{"compound": "TaSi2", "space_group": "P3_212, no. 153", "system": "Be on the Si site, 1 out of 18", "method": "HSE", "D(E) averaged from about 0.4 eV below to about 0.4 eV above EF [states/eV per atom]": 0.224}
{"compound": "Pt4S6SeTe", "space_group": "P3m1, no. 156", "system": "neutral Pt monovacancy (site 2 of 4), 36-site supercell", "method": "rev-vdW-DF2", "D(E) averaged from about 0.4 eV below to about 0.4 eV above EF [states/eV per atom]": 0.321}
{"compound": "WMoRhAl5", "space_group": "P4/mmm, no. 123", "system": "Si on the Al site (next to 6 Al, 2 Mo, 2 Rh and 2 W), 1 out of 20", "method": "optB86b-vdW", "D(E) averaged from about 0.4 eV below to about 0.4 eV above EF [states/eV per atom]": 0.669}
{"compound": "CaCu2O3", "space_group": "Pmmn, no. 59", "system": "Si on the O site (3-fold site), 1 out of 24", "method": "GGA-PBEsol", "D(E) averaged from about 0.4 eV below to about 0.4 eV above EF [states/eV per atom]": 0.281}
{"compound": "Nb15Ru", "space_group": "Pm-3m, no. 221", "system": "neutral Nb monovacancy (site 2 of 4), 32-site supercell", "method": "r²SCAN", "D(E) averaged from about 0.4 eV below to about 0.4 eV above EF [states/eV per atom]": 1.076}
{"compound": "Nb2W2S5Se3", "space_group": "Pm, no. 6", "system": "Te on the Se site (site 1 of 3), 1 out of 6", "method": "r2SCAN+D3(BJ)-ATM", "D(E) averaged from about 0.4 eV below to about 0.4 eV above EF [states/eV per atom]": 0.467}
{"compound": "CoSi4", "space_group": "P3_121, no. 152", "method": "N12", "D(E) averaged from about 0.4 eV below to about 0.4 eV above EF [states/eV per atom]": 0.261}
{"compound": "YCo2Ga2", "space_group": "I4/mmm", "system": "Ta substituting for Y, 1 in 5", "method": "GGA-PBEsol", "D(E) averaged from about 0.4 eV below to about 0.4 eV above EF [states/eV per atom]": 0.773}
{"compound": "CaIrO3", "space_group": "Cmcm, no. 63", "system": "Bi on the Ir site, 1 out of 6", "method": "HSE12s", "D(E) averaged from about 0.4 eV below to about 0.4 eV above EF [states/eV per atom]": 0.224}
{"compound": "Pd2ZnIn", "space_group": "Fm-3m, no. 225", "method": "r²SCAN", "D(E) averaged from about 0.4 eV below to about 0.4 eV above EF [states/eV per atom]": 0.328}
{"compound": "Zr7C3N4", "space_group": "C2/m, no. 12", "system": "neutral Zr monovacancy (site 1 of 4), 42-site supercell", "method": "DFT-LDA", "D(E) averaged from about 0.4 eV below to about 0.4 eV above EF [states/eV per atom]": 0.243}
{"compound": "Hf5TiCN5", "space_group": "Pm, no. 6", "method": "HISS", "D(E) averaged from about 0.4 eV below to about 0.4 eV above EF [states/eV per atom]": 0.250}
{"compound": "CrB-type TaB", "method": "HISS+SOC", "D(E) averaged from about 0.4 eV below to about 0.4 eV above EF [states/eV per atom]": 0.150}
{"compound": "AgCu2Al2", "space_group": "P4/mbm, no. 127", "system": "neutral Cu monovacancy, 40-site supercell", "method": "r2SCAN+D4", "D(E) averaged from about 0.4 eV below to about 0.4 eV above EF [states/eV per atom]": 0.233}
{"compound": "A15 Cr3Pt", "space_group": "Pm-3n", "method": "OFR2", "D(E) averaged from about 0.4 eV below to about 0.4 eV above EF [states/eV per atom]": 1.387}
{"compound": "HfTi7C2N2", "space_group": "Pmm2", "system": "neutral C vacancy (site 1 of 2), 36-atom cell", "method": "r2SCAN+SOC", "D(E) averaged from about 0.4 eV below to about 0.4 eV above EF [states/eV per atom]": 0.581}
{"compound": "Mg3Zn8Sn", "space_group": "P3m1, no. 156", "system": "neutral Zn monovacancy (site 2 of 4), 36-site supercell", "method": "r²SCAN", "D(E) averaged from about 0.4 eV below to about 0.4 eV above EF [states/eV per atom]": 0.283}
{"compound": "YScRhNi", "space_group": "F-43m, no. 216", "method": "r²SCAN", "D(E) averaged from about 0.4 eV below to about 0.4 eV above EF [states/eV per atom]": 0.595}
{"compound": "Pt5Zn", "space_group": "P4/mmm, no. 123", "method": "SG4", "D(E) averaged from about 0.4 eV below to about 0.4 eV above EF [states/eV per atom]": 1.064}
{"compound": "BaSrZn2SiSn", "space_group": "P3m1, no. 156", "system": "neutral Zn monovacancy (next to 3 Sn), 24-site supercell", "method": "HSEsol", "D(E) averaged from about 0.4 eV below to about 0.4 eV above EF [states/eV per atom]": 0.212}
{"compound": "Hf4SeS", "space_group": "P-6m2, no. 187", "system": "Zr on the Hf site (3-fold site), 1 out of 16", "method": "DFT-LDA", "D(E) averaged from about 0.4 eV below to about 0.4 eV above EF [states/eV per atom]": 0.491}
{"compound": "CuZr2Sb3", "space_group": "P-4m2", "system": "neutral Cu vacancy, 24-atom cell", "method": "rSCAN", "D(E) averaged from about 0.4 eV below to about 0.4 eV above EF [states/eV per atom]": 0.506}
{"compound": "RhPtNi2Ge2", "space_group": "P4mm", "system": "neutral Rh vacancy, 24-atom cell", "method": "MS2", "D(E) averaged from about 0.4 eV below to about 0.4 eV above EF [states/eV per atom]": 0.407}
{"compound": "Nb2WMoSe8", "space_group": "P3m1, no. 156", "system": "Bi on the Nb site (site 1 of 2), 1 out of 8", "method": "BEEF-vdW", "D(E) averaged from about 0.4 eV below to about 0.4 eV above EF [states/eV per atom]": 0.342}